| formula | system | functional | remark | result |
|---|---|---|---|---|
| gaseous MoF2Cl | name: chlorodifluoromolybdenum | ωB97X-D3(BJ) | - | zero-point vibrational energy 0.138 eV |
| gaseous HfCl(OH)2 | name: chlorodihydroxohafnium | CCSD(T)//ωB97X-D3(BJ) | not checked against measurements | vertical ionization energy 7.11 eV; adiabatic ionization energy 6.91 eV; VEA 0.72 eV; EA (adiabatic) 0.86 eV; first VDE of the corresponding monoanion 1.38 eV |
| β-trisilicon tetranitride | B_{Si}-V_{N} pair, charge +1, spin 1/2, on the N site with 3 Si at a mean 1.73 Å, about Cs symmetry, nucleus: B with 3 N at 1.47 to 1.50 Å, part of the defect, 3.67 Å from the atom with the most spin | hybrid DFT (HSE06) | this charge is never the stable one; in a test radical the isotropic part was over 25% off the all-electron value | isotropic component of the boron-11 hyperfine interaction -0.02 MHz; b(¹¹B) (A∥ = a + 2b) 0.61 MHz |
| α-AlF3(01-12) with one added AlF3 unit | ligand transfer F* + NbCl5 → Cl* + NbFCl4, which hands Cl to the added Al atom (originally bonded to 5 F), 1.92 nm² cell | ωB97M-V//r2SCAN+rVV10 | not checked against measurements | adsorption energy of the reactant in the initial state, negative when bound -1.81 eV; net reaction energy including product desorption, relative to the separated reactants 0.00 eV; ΔE_rxn (separated reactants → adsorbed products, before desorption) -1.58 eV; desorption energy (E_des) of the gas-phase product 1.58 eV |